compound  symmetry  case  method  remark  result
Nb2O6PbSn  #123  +1.6% isotropic strain within the (100) plane  MACE-MPA-0 (machine-learned potential)  -  strain energy Es 6.013 meV/atom; average in-plane stress (tensile positive) 4.303 GPa
PbGeTi2O6  I4mm  -3% biaxial strain in the (001) plane, other dimensions held  PET-OMat-S (machine-learned potential)  -  strain energy Es 20.66 meV/atom; average in-plane stress (tensile positive) -8.440 GPa
ordered Ba0.5Sr0.5HfO3  #123  +1.6% biaxial (001) strain at constant perpendicular cell length  DFT-PBE  -  strain energy Es 8.383 meV/atom; average in-plane stress (tensile positive) 5.889 GPa
GeSe3Sn2  #164  -2.25% isotropic strain within the (0001) plane  rev-vdW-DF2  -  strain energy Es 7.168 meV/atom; average in-plane stress (tensile positive) -1.954 GPa
InGaAl3N5  R3m  +1% biaxial strain in the (0001) plane  MACE-MPA-0 (machine-learned potential)  -  strain energy Es 2.884 meV/atom; average in-plane stress (tensile positive) 3.877 GPa
Cd4SSe2Te  Pm  +2% biaxial strain in the (001) plane, other dimensions held  PET-MAD-S 1.6 (machine-learned potential)  -  strain energy Es 7.332 meV/atom; average in-plane stress (tensile positive) 1.916 GPa
GeSi3  P-4m2  -4.5% biaxial strain in the (001) plane, other dimensions held  DFT-PBE  -  strain energy Es 57.63 meV/atom; average in-plane stress (tensile positive) -10.63 GPa
Bi5SbSe4Te5  #8  -1.2% isotropic strain within the (001) plane  PBE+D3(BJ)  -  strain energy Es 2.028 meV/atom; average in-plane stress (tensile positive) -0.880 GPa
ordered Hg0.6Zn0.4Se0.4Te0.6  #160  -1.2% uniaxial strain parallel to [11-20]  PET-OMAD-S (machine-learned potential)  -  strain energy Es 0.634 meV/atom; applied uniaxial stress (σ > 0 for tension) -0.532 GPa
MnPtTe2  #44  +3.6% isotropic strain within the (001) plane  DFT-PBEsol  doubtful  strain energy Es 16.21 meV/atom
ordered Mg0.125Cd0.875Se0.375Te0.625  #8  +1% [010] uniaxial strain, lateral dimensions fixed  PET-OMAD-S (machine-learned potential)  -  strain energy Es 0.605 meV/atom; applied uniaxial stress (σ > 0 for tension) 0.605 GPa
zinc metasilicate  #155  +4.5% [11-20] uniaxial strain, lateral dimensions fixed  rigid-ion Morse (force field)  -  strain energy Es 14.61 meV/atom; applied uniaxial stress (σ > 0 for tension) 9.730 GPa